Calculated properties

We ran r2SCAN+rVV10 on Ba3GaS4Cl [Pnma] and found that its barium phonon band centre is 83 cm-1, its gallium phonon band centre is 198 cm-1, its sulfur phonon band centre is 211 cm-1 and its chlorine phonon band centre is 127 cm-1.
We ran r²SCAN on cubic Ir3Ge7 [Im-3m, #229] and found that its DOS-weighted average phonon frequency ωav is 169 cm-1, its first-moment Debye temperature is 324 K, its largest frequency gap in the phonon band structure is 0 cm-1, its vibrational zero-point energy is 31.4 meV atom⁻¹ and its constant-volume specific heat (Cv, 298 K) is 0.216 J g⁻¹ K⁻¹.
When tetragonal RbTlMgF4 [I4mm, #107] is calculated with r²SCAN, the rubidium phonon band centre is 91 cm-1, the thallium phonon band centre is 52 cm-1, the magnesium phonon band centre is 342 cm-1 and the fluorine phonon band centre is 240 cm-1.
We ran r²SCAN on hexagonal DyCo(CN)6 [P63/mmc, #194] and found that its dysprosium phonon band centre is 139 cm-1, its cobalt phonon band centre is 359 cm-1, its carbon phonon band centre is 746 cm-1 and its nitrogen phonon band centre is 546 cm-1.
We ran r²SCAN on orthorhombic ScNbPd2Sn2 [Pmn21, #31] and found that its scandium phonon band centre is 209 cm-1, its niobium phonon band centre is 174 cm-1, its palladium phonon band centre is 153 cm-1 and its tin phonon band centre is 139 cm-1.
We ran r2SCAN+U on monoclinic CaCrO(PO4) [C2/c, #15] and found that its calcium phonon band centre is 202 cm-1, its chromium phonon band centre is 310 cm-1, its phosphorus phonon band centre is 639 cm-1 and its oxygen phonon band centre is 507 cm-1.
We ran r2SCAN+rVV10 on hexagonal C9H14AgN5S3 [P63/m, #176] and found that its silver phonon band centre is 54 cm-1, its carbon phonon band centre is 806 cm-1, its nitrogen phonon band centre is 653 cm-1, its hydrogen phonon band centre is 1752 cm-1 and its sulfur phonon band centre is 225 cm-1.
We ran r²SCAN on Ba3TmRu2O9 [P63/mmc] and found that its barium phonon band centre is 93 cm-1, its thulium phonon band centre is 151 cm-1, its ruthenium phonon band centre is 268 cm-1 and its oxygen phonon band centre is 386 cm-1.
We ran r2SCAN+U on NiIrSbO6 [P42nm] and found that its nickel phonon band centre is 245 cm-1, its iridium phonon band centre is 211 cm-1, its antimony phonon band centre is 227 cm-1 and its oxygen phonon band centre is 489 cm-1.
We ran r²SCAN on hexagonal SmNiIn [P-62m, #189] and found that its samarium phonon band centre is 94 cm-1, its nickel phonon band centre is 128 cm-1 and its indium phonon band centre is 114 cm-1.
We ran r²SCAN on hexagonal LiErGe [P-62m, #189] and found that its DOS-weighted average phonon frequency ωav is 204 cm-1, its first-moment Debye temperature is 392 K, its largest frequency gap in the phonon band structure is 117 cm-1, its vibrational zero-point energy is 38.0 meV atom⁻¹ and its constant-volume specific heat (Cv, 298 K) is 0.274 J g⁻¹ K⁻¹.
When K3V5O14 [P31m] is calculated with r²SCAN, the potassium phonon band centre is 103 cm-1, the vanadium phonon band centre is 384 cm-1 and the oxygen phonon band centre is 424 cm-1.